compound	symmetry	system	theory	remark	ballistic conductance per unit width at E − E_F = +0.1 eV [G₀/nm]
W	Im-3m	free-standing 0.46 nm thick (111) film, 5 atomic layers, 300 K, current along [10-1]	RPBE on rescaled r2SCAN geometries	not checked against measurements; very sensitive to the Fermi level	1.62